Calculated properties

At the rev-vdW-DF2 level, the band of the antisymmetric C-H stretch of CH3 bonded to Si (6 modes per cell) at the reacting site after the step SiMe3(NMe2) → SiMe3* + NMe2* on clean α-quartz SiO2(0001), its surface capped by siloxane (Si-O-Si) bridges (1.4 nm² cell) (remark: not checked against measurements; the product may have lower forms) shows an infrared band strength per cell for out-of-plane polarisation of 18 km/mol.